{"compound": "alpha-cristobalite SiO2 (101) surface carrying 4.9 × 10¹⁴ single silanols/cm²", "system": "band of the symmetric Ru-C stretch of C bonded to O and Ru (one mode per cell) at the reacting site before the step O-Ru(C5H5)(CO)2* + H2O → O-Ru(OH)(CO)2* + CpH (earlier: RuCpEt(CO)2 binds at O-H and loses Et as C2H6), cell area 1.6 nm²", "method": "PBEsol", "average bond length for the stretching mode [Å]": 1.861}